At the RPBE ΔSCF on r2SCAN+rVV10 geometries level, a C atom (bonded to H, N and C, and to Al and Ru of the surface) of intact adsorbed pyridine on clean (110) surface of RuAl (coverage 1.00 per nm²) (remark: not checked against measurements) shows a core-level C 1s binding-energy shift (relative to C bonded to H, N and C in gaseous pyridine, after adding the adsorbate-free surface's work function) of -1.64 eV.
According to r2SCAN, an O atom (bonded to 2 In and 2 Zn; 3.36 Å from the defect) at an O vacancy holding one H (charge +1; as H on metal; the missing O was bonded to 3 In and 1 Zn; nearest metals Zn at 1.6 Å, In at 2.1 Å, In at 2.6 Å, Zn at 3.0 Å and In at 3.0 Å) in non-crystalline In–Ga–Zn oxide with [In]:[Ga]:[Zn] = 5:1:3 (remark: such values missed their lab check; a learned potential made the glass) has a ¹⁷O quadrupole coupling C_Q (eQV_zz/h) of 1.36 MHz and an electric field gradient asymmetry parameter of 0.44.
At the r2SCAN+rVV10 level, an N atom (bonded to N and O) of intact adsorbed N2O on adsorbate-free Ir(111) (coverage 0.98 per nm²) (remark: at best metastable, as a reacted form is lower) shows a bond distance R(N–N) of 1.20 Å, a N–O bond length of 1.34 Å and a height above the topmost non-hydrogen atom of the adsorbate-free surface of 2.7 Å.
According to r2SCAN+rVV10, the reaction N-H* + SiMe3(NMe2) → N-SiMe3* + HNMe2 (first ligand exchange) on NH2-functionalized α-cristobalite SiO2(101) with 4.9 groups/nm² (1.63 nm² cell) (remark: the surface is metastable, as it has a lower form) has a transition-state interatomic distance of the H–N bond made in the reaction of 1.10 Å, a transition-state interatomic distance of the Si–N bond made in the reaction of 2.44 Å, a R(N-H) in the transition-state geometry, bond broken of 1.58 Å, a R(Si-N) in the transition-state geometry, bond broken of 1.89 Å and a lower limit of the transition-state imaginary frequency of 169 cm-1.
According to rev-vdW-DF2//r2SCAN+rVV10, BMe3 adsorbed on Si0.5Ge0.5(100)-(2×1), with one H on each dimer atom (coverage 0.82 per nm², intact) (remark: not checked against measurements; one random arrangement of the alloy) has a binding energy to the surface (negative if bound) of -0.28 eV.
At the PBEsol at r2SCAN's lattice level, a magnesium dopant on a silicon site next to a carbon interstitial in 4H-SiC (4H polytype, charge -2, Cs symmetry, local vibrational mode: the 2nd highest of 3, mainly a stretch of Si-C) (remark: may lie within the host's longitudinal optical band) shows a ν_harm of 948 cm-1.
According to optB88-vdW//PBE0-D3(BJ), the gas-phase reaction CH2CCHC(CH2)OH → CH2CCCCH2 + H2O (remark: not checked against measurements) has a heat of reaction, ΔH, at 298 K of 117.2 kJ mol⁻¹.
According to scalar-relativistic Hartree-Fock, a single gas-phase pair of neutral P and Re atoms (lowest electronic state found, relative to the separate atoms) (remark: not checked against measurements; lacks spin-orbit coupling, which matters here) has a pair potential V(r) at r = 0.9 Å of 200.7 eV, a pair potential V(r) at r = 1 Å of 127.2 eV, a pair potential V(r) at r = 1.1 Å of 82.15 eV, a pair potential V(r) at r = 1.2 Å of 53.62 eV, a pair potential V(r) at r = 1.3 Å of 35.06 eV and a pair potential V(r) at r = 1.4 Å of 22.24 eV.
At the ωB97X-D3(BJ) level, gaseous Ge(allyl)Cl3⁻ (doublet, anion of: (allyl)trichlorogermane) shows a lowest Hirshfeld atomic spin density among the Cl atoms of 0.07 and a maximum Hirshfeld spin population on a single Cl atom of 0.19.
According to transition-state theory with Eckart tunneling on ωB97M-V//ωB97X-D3(BJ), the gas-phase reaction Hf(CH3)2Cp2 + cyclo[CH2SiH2CH2SiH2] → Hf(CH2SiH2CH2SiH2CH3)(CH3)Cp2 (second reactant: a molecular model of a carbosilane ring of two Si; surface modeled: a low-k organosilicate) (remark: not checked against measurements; another of the model's groups binds in the highest saddle, which may lie too low) has a log10 of the bimolecular rate constant in cm³/(molecule·s) at 100 °C (high-pressure limit) of -39.3, a log10 of the bimolecular rate constant in cm³/(molecule·s) at 200 °C (high-pressure limit) of -34.7, a log10 of the bimolecular rate constant in cm³/(molecule·s) at 300 °C (high-pressure limit) of -31.7 and a log10 of the bimolecular rate constant in cm³/(molecule·s) at 400 °C (high-pressure limit) of -29.5.
According to HSE06, B on As's site in zinc-blende AlAs in F-43m (with the pure elements as reservoirs) (remark: not checked against measurements) has a defect formation energy E^f for a mid-gap Fermi level of 3.38 eV, a thermodynamically stable charge state at EF = E_VBM + Eg/2 of -2 e, an E_form at the VBM (q = 0) of 4.31 eV, an E_form at the VBM (q = -1) of 4.66 eV and an E_form at the VBM (q = -2) of 5.46 eV.
According to PBEsol on HSE06 geometries, Fe on Ga's site in wurtzite GaN in P63mc (charge -1, spin 2, about Cs symmetry, nucleus: Ga with 4 N at 1.90 to 1.97 Å, 3.18 Å from the atom with the most spin) (remark: not a gapped ground state in this method) has an e²qQ/h for ⁶⁹Ga of -11.6 MHz and a local spin population from Voronoi analysis of 0.008 electrons.
According to B3LYP-D4/C-PCM, the intermediate in the aqueous cleavage of the Al-N bond of [Al(OH)3-NH2]⁻ (a cluster model of AlN in an alkali) by F⁻ (3 further explicit waters, etchant at 1 mol/L, a path on which the metal first binds the new group; at this point: with the bond whole and a new group other than water on the metal) (remark: continuum solvation is poor at so high a charge) has an Al–N distance to the leaving group of 2.069 Å, an Al–F distance to the incoming group of 1.823 Å and an entering group–reaction centre–leaving group bond angle of 179 deg.
According to r2SCAN, an O atom (neighbours Ga at 1.83 Å (which has 3 O), Zn at 1.95 Å (4 O), In at 2.16 Å (5 O); 3.12 Å from the defect) at an O vacancy (charge +1; the missing O was bonded to 2 Ga and 1 Zn; nearest metals Ga at 1.9 Å, Zn at 2.0 Å, Ga at 2.2 Å, Ga at 3.7 Å and Zn at 3.9 Å) in non-crystalline In–Ga–Zn oxide with [In]:[Ga]:[Zn] = 1:3:2 (remark: a learned potential made the glass; this form is never the stable one in HSE06) has a s-projected atomic spin population (PAW sphere) of 0.004 electrons and an on-site p spin magnetisation within the PAW radius of 0.059 electrons.
According to binary-encounter-Bethe (BEB) theory on Hartree-Fock orbitals with an ωB97M-V threshold, gaseous Ti(NMe2)2 (name: bis(dimethylamido)titanium) (remark: not checked against measurements; Hartree-Fock's electronic state may differ from DFT's) has a total ionisation cross section σ_ion for 50 eV electrons of 18.8 Å², a total ionisation cross section σ_ion for 70 eV electrons of 19.9 Å², a total ionisation cross section σ_ion for 100 eV electrons of 19.4 Å², a total ionisation cross section σ_ion for 200 eV electrons of 15.5 Å², a total ionisation cross section σ_ion for 500 eV electrons of 9.14 Å² and a total ionisation cross section σ_ion for 1000 eV electrons of 5.55 Å².
According to HISS + transition-state theory with a kT/h prefactor, a regular O atom near the interface of amorphous HfO2 on amorphous InGa3Zn2O8 (2.0 Å into the amorphous HfO2 from interface 1, total charge +1, reaction: O-H → H on another O, sought towards the channel's middle) (remark: one path at one site in one model; the reactants have a lower arrangement; not checked against measurements) has a log10 of the ZPE-corrected forward rate constant in s⁻¹ at 125 °C of 9.6 and a log10 of the ZPE-corrected forward rate constant in s⁻¹ at 400 °C of 11.2.
According to r2SCAN on r2SCAN+rVV10 geometries, intact adsorbed CF3COOH on OH-terminated amorphous Al2O3 (7.2 OH nm⁻²) (coverage 0.90 per nm²) (remark: one small patch, and a learned potential made the glass; the surface is metastable, as it has a lower form; at best metastable, as a reacted form is lower) has a ΔVL on adsorption with respect to the adsorbate-free substrate of -0.07 eV.
According to r2SCAN with semicore states, an O atom (bonded to 2 Ga and 1 Zn at 1.80 to 1.90 Å) in amorphous InGaZnO4 (cooled at 3 K/ps) (defect-free, quenched sample 4) (remark: such values missed their lab check; a learned potential made the glass) has a ¹⁷O quadrupole coupling C_Q (eQV_zz/h) of 5.49 MHz.
At the r2SCAN level, a copper dopant on a nickel site in MnP-type NiSi (remark: not checked against measurements) shows a relaxation volume of 2.3 Å^3, a slope of the defect formation energy versus biaxial strain in the (001) plane (tensile positive) of -51 meV/% and a slope of defect formation energy vs. axial tensile strain, uniaxial stress in the [100] direction of -5 meV/%.
At the harmonic transition-state theory on rev-vdW-DF2 level, the reaction AlH(N(CH3)3)* → Al(N(CH3)3)* + H* on Al-terminated γ-TiAl(110) (remark: this method missed its lab check on barriers) shows a log10 of the forward rate constant in s⁻¹ at 200 °C of 11.7, a log10 of the forward rate constant in s⁻¹ at 300 °C of 12.0, a log10 of the forward rate constant in s⁻¹ at 400 °C of 12.2 and a log₁₀(k_−1/s⁻¹), reverse step, per site with θ = 1 for each reacting adsorbate, T = 300 °C of 8.6.
According to r2SCAN with HSE06 band edges, an arsenic dopant on a nitrogen site in monoclinic Al7 In1 N8 in Cm, No. 8 (an ordered alloy, on the 2a site with 4 Al neighbours at a mean 1.94 Å) (remark: a charge may not be stable; an unsure finite-size correction; the host's gap may be too narrow) has a charge-state transition level (+2/+6) referenced to the VBM of 0.03 eV and a charge-state transition level (+2/+6) under the CBM of 4.50 eV.
According to scalar-relativistic LDA, a single gas-phase pair of neutral Ti and Cd atoms (lowest electronic state found, relative to the separate atoms) (remark: not checked against measurements; the basis may hold a barely bound electron too tightly) has a pair potential V(r) at r = 0.25 Å of 10787.7 eV.
According to PBE0-D3(BJ)//ωB97X-D3(BJ), gaseous Sc(NH2)2⁻ (singlet, anion of: diamidoscandium) has an electronic energy difference (triplet minus singlet) of 0.45 eV.
According to DD-PBE0 on r2SCAN geometries, interstitial Zn in amorphous Al3O3N (charge 0, mean over cells' lowest sites) (remark: not checked against measurements; a learned potential made the glass) has a dissolution energy with respect to a free Zn atom of 1.09 eV.
According to optB88-vdW//r2SCAN+rVV10, the reaction RuO4 → RuO3* + O* at a full inhibitor layer of isopropanol (bound by iPrOH → C3H7O* + ½ H2; 5.0 per nm²) on bare TiN(100) (1.78 nm² cell) (remark: not checked against measurements; other bonds change too) has a ΔE, separated reactants → adsorbed products of -3.54 eV.
At the PBEsol on r2SCAN geometries level, interstitial Tl in amorphous InGaZnO4 (mean over cells' lowest sites) (remark: not checked against measurements; a learned potential made the glass; charge or spin leaves the guest in some cells; this method may prefer other sites; a charge between them is left out, as it didn't stay on the guest) shows a charge-state transition level (+1/+3) referenced to the VBM of 0.26 eV.
According to PBE0-D3(BJ)//ωB97X-D3(BJ), the gas-phase ion-pair formation e⁻ + SnBrI3 → SnI3⁺ + Br⁻ + e⁻ (remark: not checked against measurements) has a thermochemical threshold Eth(0 K) of 7.28 eV.
According to B2GP-PLYP-D3(BJ)//ωB97X-D3(BJ), the gas-phase dissociation CrO2H(OiPr) → CrO2H + OiPr (remark: not checked against measurements; the double hybrid and the other functionals disagree; spin-contaminated) has an energy required to break the bond at T = 0 K of 6.30 eV.
At the ωB97M-V//ωB97X-D3(BJ) level, gaseous Mo(allyl)3 (name: tris(allyl)molybdenum) (remark: not checked against measurements; a ground state's spin is unsure) shows an adiabatic IE of 6.38 eV.
At the r2SCAN-D4/SMD//B3LYP-D4 with 12 explicit outer waters level, the aqueous equilibrium [In(H2O)6]³⁺ + C2H3N3 ⇌ [In(C2H3N3)(H2O)5]³⁺ + H2O (ligand, in any protonation state: 1,2,3-triazole) (remark: the same calculation in ωB97M-V/SMD missed its lab check; the method's mean absolute error on like measurements is 1.9 log units) shows a log10 of the association constant at 25 °C of 2.8.
At the ωB97X-D3(BJ) level, gaseous ZnMe2(PH3)⁺ (doublet, cation of: dimethyl(phosphine)zinc) shows a shortest central atom–ligand distance d(Zn–C) of 1.957 Å, a longest Zn–C distance from the central atom to a ligand of 2.230 Å, a r(Zn-P) of 2.408 Å, a θ(C–Zn–C) of 103 deg, a smallest C–Zn–P bond angle of 107 deg and a largest C–Zn–P bond angle of 150 deg.
According to ωB97X-D3(BJ), gaseous ZnEt2(thf) (name: diethyl(tetrahydrofuran)zinc) has a zero-point vibrational energy (ZPVE) of 6.781 eV.